Computed values

Formula; System; Method; Remark; Thermodynamic transition level ε(+1/0) relative to the Ge valence band maximum [eV]; Separation of the Ge conduction-band bottom from the +1/0 charge-state transition level, E_CBM − ε [eV]; Fermi level above the amorphous GeO2 VBM at which charge states +1 and 0 have equal formation energy [eV]; Depth of the (+1/0) defect level below the conduction band edge of amorphous GeO2 [eV]
interstitial H near the interface of GeO2 on Ge(110); 7.7 Å into the Ge from interface 1, bonded to 2 Ge at charge +1, bonded to 1 Ge at charge -1; HSE06; "one site in one model; a metastable level; this method missed its lab check"; 0.67; -0.01; 3.87; 1.31